glassy InGaZnO₄, O atom (bonded to 3 In at 2.09 to 2.18 Å), defect-free quenched configuration #8 by r2SCAN with semicore states (remark: such values missed their lab check; a learned potential made the glass) -> ¹⁷O C_Q 5.08 MHz
H-terminated Ge(111), band of the Ge-H stretch of GeH bonded to three Ge (one mode per cell) at the reacting site before the step AsH3(g) + H* → AsH2* + H2(g) (at a surface Ge atom), A_cell = 1.2 nm² by r2SCAN+rVV10 -> mean internuclear distance r of the bonds taking part in the stretch 1.545 angstrom, longitudinal interatomic force constant (Cartesian IFC) of the bond 14.6 eV/Å²
vacuum-separated HfO₂ (011) slab containing 8 cation planes and constructed from the non-centrosymmetric orthorhombic structure (space group Pca2_1), polar axis: c, biaxial strain: +3%, adsorbates per 39 Å² cell: 1 OH⁻ (positive face) + 1 H⁺ (negative face) by r2SCAN+rVV10 (remark: not checked against measurements) -> average Bader charge per cation in cation layer 1 from the P+ surface 2.61 e, average Bader charge per cation in cation layer 2 from the P+ surface 2.65 e, average Bader charge per cation in cation layer 3 from the P+ surface 2.66 e, average Bader charge per cation in cation layer 4 from the P+ surface 2.66 e, average Bader charge per cation in cation layer 5 from the P+ surface 2.67 e, average Bader charge per cation in cation layer 6 from the P+ surface 2.66 e
nickel monosilicide (Pnma), yttrium substitutional on silicon (YSi) by r2SCAN meta-GGA (remark: not checked against measurements) -> defect formation energy of dissolved Y, chemical potentials fixed by bulk Y and bulk Si 1.17 eV
CH₃CCH₃(a) → CH₃CCH₂(a) + H(a) on TiN(100)-N/Ti by r2SCAN+rVV10//rev-vdW-DF2 (remark: the same calculation in rev-vdW-DF2 missed its lab check) -> activation barrier relative to the adsorbed reactant 1.05 eV
elemental silicon (Fd3̄m), strained along the (110) plane normal, no lateral cell relaxation by r2SCAN meta-GGA -> volume change at 1.2% tensile strain 1.2 %, volume change at 3% tensile strain 3.0 %, volume change at 6% tensile strain 6.0 %, volume change at 9% tensile strain 9.0 %, volume change at 12% tensile strain 12.0 %, volume change at 15% tensile strain 15.0 %
amorphous In-Ga oxide (In:Ga = 1:5), Ga atom (bonded to 4 O; 3.43 Å from the defect) at an O vacancy holding one H (charge +1; as H on metal; the missing O was bonded to 3 Ga; nearest metals Ga at 1.9 Å, Ga at 2.1 Å, Ga at 2.3 Å, In at 3.0 Å and Ga at 3.4 Å) by r2SCAN meta-GGA (remark: not checked against measurements; a learned potential made the glass; without the cell's charged background, about 0.2 eV higher per unit of positive charge; with the core hole its sign may differ) -> initial-state Ga 1s core-level shift (CLS) from the mean Ga binding energy in the defect-free film 0.17 eV, initial-state Ga 1s core-level binding energy shift relative to the same atom in the defect-free structure 0.22 eV
clean Pt(111), MoO2Cl2 adsorbed on a full inhibitor layer of bis(dimethylamino)dimethylsilane (bound by SiMe2(NMe2)2 → SiC6H17N2* + ½ H2; 1.2 per nm²), less one molecule per cell,, 1.67 nm² supercell, gas pressure 10 Pa by transition-state theory on r2SCAN+rVV10 (remark: not checked against measurements; with estimated vibrations) -> log10 of the equilibrium fractional coverage of the molecular (non-dissociated) precursor state at 400 °C, ignoring its reactions -1.7